formula; space group; case; functional; remark; result
LaAl3Te6; P-62m; -; r²SCAN+rVV10; -; "volumetric mass density 4.30 g/cm^3; energy above the convex hull of competing phases 183 meV atom⁻¹; E_coh 3.73 eV per atom"
ordered Sr0.8Ca0.2O; I4/m; -; r2SCAN; -; E_f -3.0 eV per atom
FeIr5; Cmmm; -; r2SCAN; -; bulk elastic modulus 326 GPa
ScFeSi; P-62m; -; r2SCAN; -; "volumetric mass density 4.57 g/cm^3; energy above the convex hull of competing phases 17 meV atom⁻¹; E_coh 5.04 eV per atom; total DOS at the Fermi energy 0.36 per eV per atom"
In2TeSe5; P-1; -; r²SCAN+rVV10; -; average volume per atom 29 Å³ per atom
Ho3Mn6Fe7B2; P6/mmm; -; r2SCAN; -; "volumetric mass density 7.86 g/cm^3; energy above the convex hull of competing phases 107 meV atom⁻¹; total DOS at the Fermi energy 0.72 per eV per atom"
BiOsO4; Cmcm; -; HSE06; -; magnetic moment per atom 0.0 μB/atom
ordered BeAs0.5P1.5; Imm2; -; r2SCAN; -; E_f -0.3 eV per atom
Ca4ScV3O12; Ia-3; -; r2SCAN; -; "highest magnetic moment on any atom 0.48 Bohr magnetons; Js 0.09 T; absolute value of the spin polarization at EF 100 %; lowest energy among non-FM spin configurations, referenced to FM 8 meV per magnetic atom"
YRhWO6; P2_1/c; -; r2SCAN; -; magnetic moment per atom 0.0 μB/atom
perovskite CaMoO3; -; -; constrained RPA (on r²SCAN's bands without spin); -; "cRPA Hund's coupling J for the frontier d bands 0.30 eV; energy cost of moving an electron between two ions divided by the hopping broadening of its orbitals 0.81; correlation strength U/W of the frontier d bands from constrained RPA 0.96; cRPA Hubbard U for the frontier d bands 3.1 eV"
VH2; I4/mmm; -; r2SCAN; -; bulk elastic modulus 124 GPa
Gd3In5O12; Ia-3d; -; r2SCAN; not an altermagnet, but too close in energy to one to be ranked; "transport spin polarization for the optimal current direction 0.00 %; max. AM spin splitting 0.00 eV; average AM spin splitting 0.000 eV"
ScFeP; Pnma; -; r2SCAN; -; theoretical bandgap 0.0 eV
Lu2Fe3Co4B3; P6/mmm; -; r2SCAN; -; "rigidity modulus 106 GPa; Young's modulus of elasticity 269 GPa"
Y5Pt2Bi; Amm2; -; r2SCAN; -; average volume per atom 28 Å³ per atom
Ba4Mo2TcO12; P6_3mc; -; r²SCAN+U; -; bulk elastic modulus 109 GPa
Mo3C2; P-3m1; -; r2SCAN; -; "volumetric mass density 8.94 g/cm^3; E_coh 6.42 eV per atom; total DOS at the Fermi energy 0.488 per eV per atom"
ordered FeGa1.5Al2.5; C2; -; r2SCAN; -; E_f -0.1 eV per atom
Cu2FeAlO4; R-3m; -; r²SCANh; -; magnetic moment per atom 0.6 μB/atom
ScIn3O3; P-3m1; -; r2SCAN; -; "volumetric mass density 6.19 g/cm^3; E_coh 4.79 eV per atom; total DOS at the Fermi energy 0.167 per eV per atom"
SrFe4V2O12; R3m; -; r²SCANh; -; E_f -2.3 eV per atom
Ba4CuN3; P2_1/c; -; r²SCAN+rVV10; -; "volumetric mass density 5.55 g/cm^3; energy above the convex hull of competing phases 57 meV atom⁻¹; E_coh 3.99 eV per atom"
Ti4Fe3Cu; Im-3m; no spin; r2SCAN; -; E_f -0.1 eV per atom